Task: estimate the r2SCAN+rVV10 result for the etch step (*Si)2(*SiH)SiF + HCl(g) → (*Si)(*SiH)SiClF + *SiH (HCl breaking the Si-Si back bond) on silicon (100)-(2×1) with a single hydrogen on each dimer atom (lateral cell area of 1.18 nm²) (remark: this method missed its lab check on barriers).
Answer: intrinsic activation energy (relative to the adsorbed reactant) 1.32 eV, relative energy of the transition state, with the separated reactants as zero 1.06 eV, reverse reaction barrier 1.51 eV and Ea,overall (largest rise from any state to a later one) 1.32 eV

Task: estimate the r2SCAN+rVV10 result for the etch step HF(g) → F (on 3 Pd) + H (on 3 Pd) (HF breaking its H-F bond) on bare palladium (111) facet (lateral cell area of 1.05 nm²) (remark: not checked against measurements; r2SCAN+rVV10's magnetism here may be an artefact).
Answer: intrinsic activation energy (relative to the adsorbed reactant) 0.82 eV, relative energy of the transition state, with the separated reactants as zero 0.55 eV, reverse reaction barrier 0.88 eV and Ea,overall (largest rise from any state to a later one) 0.82 eV